short-circuited Ru/wz-AlN/Ru heterostructure with all layers (0001)-oriented, 8 cation planes thick, hcp Ru strained to fit the film, abrupt single-domain model, with 1/3 H added for each outermost cation at its top interface, polarized toward the top interface, at the interface that the polarization points toward by r2SCAN+rVV10 (remark: not checked against measurements) => maximum N–cation rumpling at the film's termination (positive for N outward) -0.62 angstrom